According to DFT (r2SCAN), MgRh4Zn7 in P-1 has a mean Bader atomic volume of magnesium of 5.4 Å3, a mean Bader atomic volume of rhodium of 18.2 Å3 and a mean Bader atomic volume of zinc of 12.8 Å3.